formula & space group & theory & calculated E_g^dir [eV] & mass density [g/cm3] & formation energy ΔE_cp relative to the most competing phases [meV atom⁻¹] \\
\hline
SnPbTeSe & No. 160 & HSE06+D3 & 0.34 & 7.61 & 29 \\